Calculated properties

compound, symmetry, theory, formation energy [eV per atom]
BeMg4Se5, "I-4, No. 82", DFT (r2SCAN), -1.34